{"formula": "Ag2Ga2SeSTe2", "sg": "C2", "xc": "mBJ", "calculated electronic band gap [eV]": 1.51}
{"formula": "La4Zn4Ge2InSn", "sg": "Imm2", "xc": "TM", "calculated electronic band gap [eV]": 0.00}